orthorhombic Ca2SnS4 (Pnma), holes by HSE06 + spin-orbit coupling => maximum power factor divided by relaxation time at 600 K 20 ×10¹⁰ W/(m K² s), maximum power factor divided by relaxation time at 900 K 27 ×10¹⁰ W/(m K² s)
cubic Sc2CoCu (Fm-3m) by r2SCAN + spin-orbit coupling => magnetocrystalline anisotropy coefficient 0.074 MJ/m³, magnetic anisotropy energy (MAE) 0.030 meV per magnetic atom